DFT (PBEsol) run on ordered InP₀.₄As₀.₆ (I-4m2, tetragonal) finished: G_H = 28.25 GPa, Hill Young's modulus E_H = 73.17 GPa, C11 = 103.4 GPa, C12 = 28.11 GPa, C13 = 47.13 GPa, C33 = 83.55 GPa
MACE-MPA-0 (machine-learned potential) run on ordered Mg₀.₂₅Cd₀.₇₅S₀.₇₅Se₀.₂₅ (Fmmm, orthorhombic) finished: G_H = 31.37 GPa, Hill Young's modulus E_H = 81.33 GPa, highest Γ-point phonon frequency of the simulation cell = 252.5 cm-1, energy relative to the ordered Pmmm structure = -6.107 meV atom⁻¹, Voigt-Reuss-Hill Poisson ratio ν_VRH = 0.296, polycrystalline longitudinal sound velocity = 4.511 km/s
PET-OMat-S (machine-learned potential) run on La4PTe3 (R-3m) finished: G_H = 27.08 GPa, Hill Young's modulus E_H = 70.07 GPa, total energy with respect to the Cmmm structure = 1.15 meV atom⁻¹, Voigt-Reuss-Hill Poisson ratio ν_VRH = 0.294, polycrystalline longitudinal sound velocity = 3.861 km/s, transverse wave speed c_T in a polycrystalline solid = 2.086 km/s
PET-OMat-S (machine-learned potential) run on Fe₂ZnGa (I4/mmm, tetragonal) finished: G_H = 37.52 GPa, Hill Young's modulus E_H = 101.5 GPa, Voigt-Reuss-Hill Poisson ratio ν_VRH = 0.353
PET-OMat-S (machine-learned potential) run on RePd5Ge (P4/mmm) finished: G_H = 57.13 GPa, Hill Young's modulus E_H = 154.4 GPa, C11 = 226.2 GPa, C12 = 158.8 GPa, C13 = 142.1 GPa, C33 = 224.8 GPa
PET-OMAD-S (machine-learned potential) run on Cu₆PbWS₈ (F-43m, cubic) finished: G_H = 21.67 GPa, Hill Young's modulus E_H = 58.05 GPa, C11 = 80.50 GPa, C12 = 50.09 GPa, C44 = 27.49 GPa, Voigt-Reuss-Hill Poisson ratio ν_VRH = 0.339
PET-OMat-S (machine-learned potential) run on silver gallium telluride (AgGaTe₂) (P-4m2, tetragonal) finished: G_H = 15.86 GPa, Hill Young's modulus E_H = 42.00 GPa, C11 = 63.26 GPa, C12 = 20.89 GPa, C13 = 33.69 GPa, C33 = 55.84 GPa
PET-OMat-S (machine-learned potential) run on Zr₂PtNi₃Si₄ (P-4m2, tetragonal) finished: G_H = 58.64 GPa, Hill Young's modulus E_H = 157.6 GPa, C11 = 233.6 GPa, C12 = 107.4 GPa, C13 = 152.7 GPa, C33 = 230.7 GPa
SevenNet-0 (machine-learned potential) run on ZnGd3O (R-3m) finished: G_H = 37.34 GPa, Hill Young's modulus E_H = 98.33 GPa, highest Γ-point phonon frequency of the simulation cell = 340.3 cm-1, Voigt-Reuss-Hill Poisson ratio ν_VRH = 0.317, polycrystalline longitudinal sound velocity = 4.074 km/s, transverse wave speed c_T in a polycrystalline solid = 2.109 km/s
MACE-MPA-0 (machine-learned potential) run on Mn₅Au (Cmmm, orthorhombic) finished: G_H = 57.41 GPa, Hill Young's modulus E_H = 137.2 GPa, highest Γ-point phonon frequency of the simulation cell = 190.7 cm-1, Voigt-Reuss-Hill Poisson ratio ν_VRH = 0.195, polycrystalline longitudinal sound velocity = 3.874 km/s, transverse wave speed c_T in a polycrystalline solid = 2.384 km/s
PET-OMAD-S+D3(BJ) (machine-learned potential) run on RbKTiCl₆ (I-4, tetragonal) finished: G_H = 11.07 GPa, Hill Young's modulus E_H = 28.31 GPa, C11 = 38.61 GPa, C12 = 8.75 GPa, C13 = 16.64 GPa, C33 = 30.74 GPa
SevenNet-0 (machine-learned potential) run on scandium tantalate (ScTaO₄) (Cmmm, orthorhombic) finished: G_H = 80.99 GPa, Hill Young's modulus E_H = 211.0 GPa, Voigt-Reuss-Hill Poisson ratio ν_VRH = 0.303, polycrystalline longitudinal sound velocity = 6.610 km/s, transverse wave speed c_T in a polycrystalline solid = 3.516 km/s, θ_D^el = 507.4 K
PET-OMat-S (machine-learned potential) run on IrCo₂Ni (I4/mmm, tetragonal) finished: G_H = 105.4 GPa, Hill Young's modulus E_H = 245.7 GPa, C11 = 208.3 GPa, C12 = 76.01 GPa, C13 = 80.27 GPa, C33 = 213.5 GPa
PET-MAD-S 1.6 (machine-learned potential) run on In₃Ga₃Sb₅As (Pm, monoclinic) finished: G_H = 18.10 GPa, Hill Young's modulus E_H = 47.75 GPa, Voigt-Reuss-Hill Poisson ratio ν_VRH = 0.319, hardness (Vickers, empirical estimate) = 2.733 GPa, polycrystalline longitudinal sound velocity = 3.587 km/s, transverse wave speed c_T in a polycrystalline solid = 1.850 km/s
GFN1-xTB (tight binding) run on Al₄NP₂As (Pm, monoclinic), fixed Ga₄NP₂As cell finished: G_H = 32.47 GPa, Hill Young's modulus E_H = 80.77 GPa, Voigt-Reuss-Hill Poisson ratio ν_VRH = 0.244, polycrystalline longitudinal sound velocity = 6.019 km/s, transverse wave speed c_T in a polycrystalline solid = 3.504 km/s, θ_D^el = 424.2 K
PET-OMat-S (machine-learned potential) run on Sc2MnAuC (P4/mmm) (remark: not the ground state) finished: G_H = 71.06 GPa, Hill Young's modulus E_H = 177.4 GPa, C11 = 234.0 GPa, C12 = 28.02 GPa, C13 = 58.50 GPa, C33 = 320.5 GPa